Computed values

* Ni3Pt2 (space group P21/m): DFT-r2SCAN ρλ product along the least favorable axis 11.8 ×10⁻¹⁶ Ω m², current spin polarization 30 %
* PdRhO3 (space group Cmmm): DFT-r2SCAN ρλ product along the least favorable axis 57.0 ×10⁻¹⁶ Ω m²